Calculated properties

When the reaction Hdmap* → dmap* + H* on Al-terminated NiAl(100) (Hdmap: 1-dimethylamino-2-propanol, dmap: 1-dimethylamino-2-propoxide) is calculated with r²SCAN+rVV10//rev-vdW-DF2 (remark: not checked against measurements), the reaction energy (each species adsorbed separately) is -1.66 eV.
When Hf(NH$_3$)I$_2$(ads) → HfI$_2$(ads) + NH$_3$(ads) on mixed-terminated (Hf/N) HfN(100) is calculated with optB88-vdW//rev-vdW-DF2 (remark: this method puts whole depositions too far uphill), the reaction energy (each species adsorbed separately) is -0.15 eV.
We ran rev-vdW-DF2 on HCHO(ads) → CH$_2$(ads) + O(ads) on chd-precovered (1.9 nm⁻²) Ru(0001) (1.59 nm² cell, chd: 1,3-cyclohexadiene) (remark: not checked against measurements) and found that its reaction energy (each species adsorbed separately) is -1.10 eV.
We ran RPBE//rev-vdW-DF2 on the reaction Ti(CH3)2Cp2* + H* → Ti(CH3)Cp2* + CH4* on Si-terminated TiSi(210) (axes b < c < a) (remark: this method puts whole depositions too far uphill) and found that its reaction energy (each species adsorbed separately) is -0.65 eV.
When the reaction H2O(g) → OH* + H* (dissociative adsorption) at two atoms of one trimer (bare As and bare As) on GaAs(111)B-2×2 free of foreign adsorbates (1.66 nm² cell) is calculated with r²SCAN+rVV10 (remark: not checked against measurements; other bonds change too), the reaction energy (from the separated reactants to the product) is 1.81 eV.
When the etch step (*Ge)SiH2(OH) → *GeH + SiH(OH)(g) (SiH(OH) leaving) on H/Ge(111) at a coverage of one H on every top-layer Ge atom (1.25 nm² cell) is calculated with HSE06-D3(BJ)//r²SCAN+rVV10 (remark: r2SCAN+rVV10 missed its lab check on desorption), the reaction energy (to the separated products) is 2.59 eV.
We ran RPBE//rev-vdW-DF2 on AlCl$_2$(ads) → AlCl(ads) + Cl(ads) on Al/Cu-terminated θ-CuAl$_2$(101) (remark: this method puts whole depositions too far uphill) and found that its reaction energy (each species adsorbed separately) is -0.15 eV.
We ran RPBE//rev-vdW-DF2 on Co(CH$_2$CHCH$_2$)(CO)$_2$(ads) → Co(CO)$_2$(ads) + CH$_2$CHCH$_2$(ads) on mixed-terminated (Co/Si) CoSi$_2$(110) (remark: this method puts whole depositions too far uphill) and found that its reaction energy (each species adsorbed separately) is -0.35 eV.
We ran PBE0-D3(BJ) on r²SCAN+rVV10 geometries on the reaction Si-O + H2 → Si-H + H-O of one molecule with one Si-O bond in glassy Zn$_2$SiO$_4$ (at one 1.62 Å bond picked for a low transition state, with the attacked Si bonded to 4 O, and the leaving O to 1 Si and 2 Zn at angles of 120° and 141° to the bond) (remark: the same calculation in r2SCAN+rVV10 missed its lab check on reaction energies; a learned potential made the glass; other bonds change too; the search is unsure in glasses with a metal; reducing the cations instead may be far more favourable; the attacked bond doesn't fully break) and found that its reaction energy (from the free gas and the empty glass, negative if favourable) is 0.84 eV.
We ran RPBE//rev-vdW-DF2 on CCCHCHCC* dissociation into CCHCHCC* and C* on Ir(100) (remark: not checked against measurements) and found that its reaction energy (each species adsorbed separately) is -0.02 eV.
We ran r²SCAN+rVV10//rev-vdW-DF2 on the reaction Al(hfac)(CH3)2* → Al(hfac)(CH3)* + CH3* on Rh(100) (hfac: hexafluoroacetylacetonate) (remark: this method puts whole depositions too far uphill) and found that its reaction energy (each species adsorbed separately) is -0.61 eV.
We ran rev-vdW-DF2 on the reaction TiCpCl3* + Si* → TiCpCl2* + SiCl* on Si/Ti-terminated C54-TiSi2(131) (axes a < b < c) (remark: this method puts whole depositions too far uphill) and found that its reaction energy (each species adsorbed separately) is -0.46 eV.
When the reaction MoH2(cyclo[CCHCHCHCH])(Cp)* → MoH2(Cp)* + cyclo[CCHCHCHCH]* on Si-terminated hexagonal MoSi2(10-11) is calculated with RPBE//rev-vdW-DF2 (remark: this method puts whole depositions too far uphill), the reaction energy (each species adsorbed separately) is -0.76 eV.
We ran RPBE//rev-vdW-DF2 on loss of one F atom from adsorbed Al(C$_2$H$_5$)$_2$F to the surface, forming Al(C$_2$H$_5$)$_2$* and F*, on Al-terminated Ni$_2$Al$_3$(10$\bar{1}$1) (remark: this method puts whole depositions too far uphill) and found that its reaction energy (each species adsorbed separately) is 0.11 eV.
When the reaction Si-O + CH3OH → Si-OCH3 + H-O of one molecule with one Si-O bond in low-k organosilicate glass (SiCOH) with a 1:1 CH3:Si ratio (Si$_{22}$C$_{22}$O$_{33}$H$_{66}$ supercell) (at one 1.63 Å bond picked as typical, with the attacked Si bonded to 3 O and 1 C, and the leaving O to 2 Si at an angle of 130° to the bond) is calculated with rev-vdW-DF2 on r²SCAN+rVV10 geometries (remark: the same calculation in r2SCAN+rVV10 missed its lab check on reaction energies; the glass is a bond-switching model), the reaction energy (from the free gas and the empty glass, negative if favourable) is 0.16 eV.
When the reaction TaH2(NH3)Cp2* → TaH2(NH2)Cp2* + H* on N-terminated ε-TaN(10-11) is calculated with r²SCAN+rVV10//rev-vdW-DF2 (remark: this method puts whole depositions too far uphill; an adsorbate's ring lies on the surface, and has nearly left its metal), the reaction energy (each species adsorbed separately) is -1.44 eV.